When TlZrTe₂ [#166] is calculated with r2SCAN+rVV10, the formation energy is -0.77 eV/atom.
When Ba₃Y₂O₅Se [#123] is calculated with r²SCAN, the formation energy is -3.19 eV/atom.
We ran HSE on Hf₂Br₆Cl [#2] and found that its theoretical least direct gap is 1.20 eV.
We ran r²SCAN on PdAu₅Cd [#8] and found that its net magnetic moment is 0.00 μB/atom.